DFT results

r2SCAN+U and HSE06 gives Mn3La2Sb3O14 (C2/m) (remark: has imaginary modes) an ion-clamped dielectric constant of 4.12, a refractive index of 2.03, a double refraction of 0.080, a sub-bandgap reflectance of 0.116, an electronic polarizability αe of 34.0 Å³ per formula unit and a highest LO frequency of the IR-active modes of 750 1/cm.